Calculated properties

We ran rev-vdW-DF2 on SbBr₃ in the solid state (molecular crystal, space group Pnma) (remark: the crystal's bond lengths may be wrong, to judge by measurements) and found that its average Sb-Br bond distance is 2.603 Å, its shortest non-bonded Sb...Br distance between molecules is 3.52 Å, its smallest intermolecular Sb–Sb separation is 4.19 Å and its smallest intermolecular Br–Br separation is 3.67 Å.